Simulation summary

compound & space group & method & mean density of states in a window of roughly ±0.2 eV centred on E$_F$ [states/eV per atom] \\
\hline
Ni$_3$AgBi & P-6m2, No. 187 & AM05 & 0.770 \\